IrPdBi$_{6}$ intermetallic (R$\bar{3}$); r2SCAN+rVV10; V/N: 27.4 Å³/atom
calcium lanthanum bismuth nitride (Ca$_{2}$La$_{4}$Bi$_{3}$N$_{2}$) (I4/mmm); r2SCAN+rVV10; V/N: 29.1 Å³/atom